Simulation summary

compound  symmetry  method  computed band gap [eV]
Ca₃F₃N  Pm-3m  HSE  3.37